Computed values

DFT (LDA) gives wurtzite-structure Al$_{0.75}$Sc$_{0.25}$N with 6.25% anion-site occupancy by oxygen and 2.08% charge-compensating metal-site vacancies (uniform switching path through layered-hexagonal, (0001) film, ε$_{biax}$ = +2%, one quasirandom Al$_{35}$Sc$_{12}$N$_{45}$O$_{3}$ cell) a spontaneous polarization (half the charge switched along c) of 99.2 μC/cm².
DFT (LDA) gives wurtzite-type AlN with yttrium substituted on 33.3% of the cation sites (uniform switching path through layered-hexagonal, (0001) film, ε$_{biax}$ = -3%, one quasirandom Al$_{32}$Y$_{16}$N$_{48}$ cell) a spontaneous polarization (half the charge switched along c) of 124.4 μC/cm².